Computed values

crystal  space group  theory  result
scandium uranium selenide ScUSe4  P2/m  r2SCAN+rVV10 shifted to the HSE06 gap  calculated energy difference ΔE (absorption onset minus band gap) 0.49 eV; direct absorption edge (α = 10 μm⁻¹) 2.44 eV; α_dir(589 nm) 1.9 per μm; ideal solar conversion efficiency of a 0.5 micron thick PV cell without phonon-assisted absorption 17.6 %
CuAsS2  Pna21  r2SCAN shifted to the HSE06 gap  calculated energy difference ΔE (absorption onset minus band gap) 0.03 eV; direct absorption edge (α = 10 μm⁻¹) 1.82 eV; α_dir(589 nm) 17 per μm; ideal solar conversion efficiency of a 0.5 micron thick PV cell without phonon-assisted absorption 31.8 %
cesium lithium vanadium sulfide Cs2LiVS4  Fddd  r2SCAN+rVV10 shifted to the HSE06 gap  calculated energy difference ΔE (absorption onset minus band gap) 0.09 eV; direct absorption edge (α = 10 μm⁻¹) 2.92 eV; α_dir(589 nm) 0.00 per μm; ideal solar conversion efficiency of a 0.5 micron thick PV cell without phonon-assisted absorption 9.5 %
strontium cobalt titanium oxide Sr4CoTiO8  Cmmm  r2SCAN+U shifted to the HSE06 gap  calculated energy difference ΔE (absorption onset minus band gap) 0.14 eV; direct absorption edge (α = 10 μm⁻¹) 2.95 eV; α_dir(589 nm) 0.00 per μm; ideal solar conversion efficiency of a 0.5 micron thick PV cell without phonon-assisted absorption 6.6 %
indium aluminum antimonide InAl2Sb3  Cc  r2SCAN+rVV10 shifted to the HSE06 gap  calculated energy difference ΔE (absorption onset minus band gap) 0.15 eV; direct absorption edge (α = 10 μm⁻¹) 2.41 eV; α_dir(589 nm) 3.3 per μm; ideal solar conversion efficiency of a 0.5 micron thick PV cell without phonon-assisted absorption 24.4 %
ScPaBr6  C2/m  r2SCAN+rVV10 shifted to the HSE06 gap  calculated energy difference ΔE (absorption onset minus band gap) 0.02 eV; direct absorption edge (α = 10 μm⁻¹) 1.11 eV; ideal solar conversion efficiency of a 0.5 micron thick PV cell without phonon-assisted absorption 30.9 %
SrCaMnTiO6  P4mm  r2SCAN+U shifted to the HSE06 gap  calculated energy difference ΔE (absorption onset minus band gap) 0.54 eV; direct absorption edge (α = 10 μm⁻¹) 2.86 eV; α_dir(589 nm) 0.022 per μm; ideal solar conversion efficiency of a 0.5 micron thick PV cell without phonon-assisted absorption 11.1 %
lanthanum manganese tin selenide La2MnSnSe5  Cmc21  r2SCAN+rVV10 shifted to the HSE06 gap  calculated energy difference ΔE (absorption onset minus band gap) 0.64 eV; direct absorption edge (α = 10 μm⁻¹) 2.22 eV; α_dir(589 nm) 6.6 per μm; ideal solar conversion efficiency of a 0.5 micron thick PV cell without phonon-assisted absorption 19.0 %
KTlSiSe3  C2/m  r2SCAN+rVV10 shifted to the HSE06 gap  calculated energy difference ΔE (absorption onset minus band gap) 0.50 eV; direct absorption edge (α = 10 μm⁻¹) 3.15 eV; α_dir(589 nm) 0.00 per μm; ideal solar conversion efficiency of a 0.5 micron thick PV cell without phonon-assisted absorption 4.9 %
C16H11N3  P-1  r2SCAN+rVV10 shifted to the HSE06 gap  calculated energy difference ΔE (absorption onset minus band gap) 0.05 eV; direct absorption edge (α = 10 μm⁻¹) 2.84 eV; α_dir(589 nm) 0.00 per μm; ideal solar conversion efficiency of a 0.5 micron thick PV cell without phonon-assisted absorption 10.2 %
PtSeS  R-3m  r2SCAN+rVV10 shifted to the HSE06 gap  calculated energy difference ΔE (absorption onset minus band gap) 0.42 eV; direct absorption edge (α = 10 μm⁻¹) 1.95 eV; α_dir(589 nm) 30 per μm; ideal solar conversion efficiency of a 0.5 micron thick PV cell without phonon-assisted absorption 20.5 %
titanium nickel ruthenium antimonide Ti2NiRuSb2  I-42d  r2SCAN shifted to the HSE06 gap  calculated energy difference ΔE (absorption onset minus band gap) 0.48 eV; direct absorption edge (α = 10 μm⁻¹) 1.75 eV; α_dir(589 nm) 40 per μm; ideal solar conversion efficiency of a 0.5 micron thick PV cell without phonon-assisted absorption 17.7 %
SrRu(BO3)2  R-3  r2SCAN shifted to the HSE06 gap  calculated energy difference ΔE (absorption onset minus band gap) 0.08 eV; direct absorption edge (α = 10 μm⁻¹) 3.48 eV; α_dir(589 nm) 0.00 per μm; ideal solar conversion efficiency of a 0.5 micron thick PV cell without phonon-assisted absorption 12.8 %
strontium palladium sulfide SrPd2S3  P41212  r2SCAN shifted to the HSE06 gap  calculated energy difference ΔE (absorption onset minus band gap) 0.37 eV; direct absorption edge (α = 10 μm⁻¹) 2.46 eV; α_dir(589 nm) 0.00 per μm; ideal solar conversion efficiency of a 0.5 micron thick PV cell without phonon-assisted absorption 13.9 %
niobium fluoride NbF4  I4/mmm  r2SCAN+rVV10 shifted to the HSE06 gap  calculated energy difference ΔE (absorption onset minus band gap) 0.99 eV; direct absorption edge (α = 10 μm⁻¹) 3.69 eV; α_dir(589 nm) 0.00 per μm; ideal solar conversion efficiency of a 0.5 micron thick PV cell without phonon-assisted absorption 4.0 %
Sn2GeBr6  P-3m1  r2SCAN+rVV10 shifted to the HSE06 gap  calculated energy difference ΔE (absorption onset minus band gap) 0.57 eV; direct absorption edge (α = 10 μm⁻¹) 3.70 eV; α_dir(589 nm) 0.00 per μm; ideal solar conversion efficiency of a 0.5 micron thick PV cell without phonon-assisted absorption 5.7 %
Y2InNpO8  Cmmm  r2SCAN shifted to the HSE06 gap + spin-orbit coupling  calculated energy difference ΔE (absorption onset minus band gap) 0.14 eV; direct absorption edge (α = 10 μm⁻¹) 3.96 eV; α_dir(589 nm) 0.00 per μm; ideal solar conversion efficiency of a 0.5 micron thick PV cell without phonon-assisted absorption 8.9 %
barium nickel hydride Ba2NiH6  Cmce  r2SCAN shifted to the HSE06 gap  calculated energy difference ΔE (absorption onset minus band gap) 0.01 eV; direct absorption edge (α = 10 μm⁻¹) 2.75 eV; α_dir(589 nm) 0.00 per μm; ideal solar conversion efficiency of a 0.5 micron thick PV cell without phonon-assisted absorption 8.8 %
FeRuP4  P2/m  r2SCAN shifted to the HSE06 gap  calculated energy difference ΔE (absorption onset minus band gap) 0.65 eV; direct absorption edge (α = 10 μm⁻¹) 1.92 eV; α_dir(589 nm) 9.4 per μm; ideal solar conversion efficiency of a 0.5 micron thick PV cell without phonon-assisted absorption 15.3 %
Zn4AsNBr2  I-4  r2SCAN shifted to the HSE06 gap  calculated energy difference ΔE (absorption onset minus band gap) 0.04 eV; direct absorption edge (α = 10 μm⁻¹) 3.64 eV; α_dir(589 nm) 0.00 per μm; ideal solar conversion efficiency of a 0.5 micron thick PV cell without phonon-assisted absorption 15.6 %
Bi2MgMnSe4Br2  C2/m  r2SCAN+rVV10 shifted to the HSE06 gap  calculated energy difference ΔE (absorption onset minus band gap) 0.29 eV; direct absorption edge (α = 10 μm⁻¹) 2.65 eV; α_dir(589 nm) 0.028 per μm; ideal solar conversion efficiency of a 0.5 micron thick PV cell without phonon-assisted absorption 14.7 %
bismuth manganese indium sulfide BiMnIn2S6  P21/m  r2SCAN+rVV10 shifted to the HSE06 gap  calculated energy difference ΔE (absorption onset minus band gap) 0.09 eV; direct absorption edge (α = 10 μm⁻¹) 2.87 eV; α_dir(589 nm) 7.9 per μm; ideal solar conversion efficiency of a 0.5 micron thick PV cell without phonon-assisted absorption 30.2 %
BiNiAtO6  P-31c  r2SCAN+U shifted to the HSE06 gap  calculated energy difference ΔE (absorption onset minus band gap) 0.19 eV; direct absorption edge (α = 10 μm⁻¹) 1.54 eV; α_dir(589 nm) 22 per μm; ideal solar conversion efficiency of a 0.5 micron thick PV cell without phonon-assisted absorption 27.4 %
scandium protactinium vanadium oxide ScPaV2O8  I-4  r2SCAN shifted to the HSE06 gap  calculated energy difference ΔE (absorption onset minus band gap) 0.15 eV; direct absorption edge (α = 10 μm⁻¹) 2.45 eV; α_dir(589 nm) 0.00 per μm; ideal solar conversion efficiency of a 0.5 micron thick PV cell without phonon-assisted absorption 15.0 %